compound  symmetry  case  method  remark  result
perovskite SrSnO3  Pnma  +3.6% shear strain between [001] and [010]  DFT (r2SCAN)  -  hole effective mass (harmonic mean over directions) 1.837 m₀; strain energy per atom 4.778 meV/atom; τ_shear 3.205 GPa
CO2  Pbcn  -  r²SCAN+D3(BJ)  doubtful  hole effective mass (harmonic mean over directions) 3.047 m₀
In2HfBr2I4  C2/m  -  hybrid DFT (HSE06)  doubtful  hole effective mass (harmonic mean over directions) 0.816 m₀
Rb4CdZnSn2  C2/m  -  DFT (r2SCAN)  -  hole effective mass (harmonic mean over directions) 1.025 m₀; modulus of rigidity (Hill average) 6.73 GPa; isotropic Young's modulus in the Voigt–Reuss–Hill (VRH) scheme 17.40 GPa; ν (Hill average) 0.293; longitudinal sound velocity v_l (polycrystalline) 2.438 km/s
BaSiO3  Pm-3m  on the lattice of SrSiO3  DFT (r2SCAN)  doubtful  hole effective mass (harmonic mean over directions) 0.688 m₀
Na2InBiCl6  R3  -  rSCAN  -  hole effective mass (harmonic mean over directions) 1.843 m₀
Cs2SrCdSb2  P-4m2  -  DFT (PBEsol)  -  hole effective mass (harmonic mean over directions) 0.677 m₀; modulus of rigidity (Hill average) 9.48 GPa; isotropic Young's modulus in the Voigt–Reuss–Hill (VRH) scheme 24.36 GPa; elastic constant C11 36.06 GPa; elastic constant C12 12.48 GPa
CsKTeF6  P312  -  PBEsol+D3(BJ)  doubtful  hole effective mass (harmonic mean over directions) 3.864 m₀
Rb2SI4  I4/mmm  on the lattice of Rb2SBr4  rSCAN  -  hole effective mass (harmonic mean over directions) 0.558 m₀
CAtN  R3m  on the lattice of CIN  r²SCAN+D3(BJ)  -  hole effective mass (harmonic mean over directions) 1.329 m₀
pavonite (AgBi3S5)  -  +3% biaxial strain in the (100) plane  DFT (PBEsol)  doubtful: the gap is so narrow that the bands may be inverted  hole effective mass (harmonic mean over directions) 1.031 m₀
Mg2Ti2Ir2InAl  P-4m2  -1% biaxial strain in the (001) plane  LAK  -  hole effective mass (harmonic mean over directions) 0.656 m₀; median energy of optical excitations 2.827 eV